Calculated properties

Within transition-state theory on rev-vdW-DF2//r²SCAN+rVV10, the etch step Cl2(g) → 2 Cl (together on the site's own Si), with the surface's Ge-Si (the named bond) and Si-Cl parted (the first reaction of Cl2 near the Si-Ge back bond of (*Ge)(*Si)SiCl2; once the site has reacted with 1 Cl2) on Si0.5Ge0.5(100)(2×1) with one Cl per dimer atom (1.22 nm² slab cell) (remark: r2SCAN+rVV10 missed its lab check on barriers; a higher saddle may lie on the way; another bond may react more easily; includes the strain of a crowded layer; one random arrangement of the alloy) is found to have a lg(r/s⁻¹) per free surface site at 25 °C, starting from the gas at a pressure of 1 Torr of -5.9, a lg(r/s⁻¹) per free surface site at 250 °C, starting from the gas at a pressure of 1 Torr of -2.3, a lg(r/s⁻¹) per free surface site at 600 °C, starting from the gas at a pressure of 1 Torr of -0.3, a log10 k_ads→TS (s⁻¹) at 25 °C, adsorbed state as reactant of 0.8 and a log10 k_ads→TS (s⁻¹) at 250 °C, adsorbed state as reactant of 5.4.